Computed values

## rock-salt scandium nitride, sulfur replacing nitrogen, 1 in 16
DFT (PBE) results
electronic density of states near the Fermi level (within about 0.4 eV): 0.072 states/eV per atom

## ordered Ba0.5Sr0.5Si2 in P2/m, no. 10, germanium replacing silicon (site 1 of 2), 1 in 16
DFT (PBEsol) results
electronic density of states near the Fermi level (within about 0.4 eV): 0.280 states/eV per atom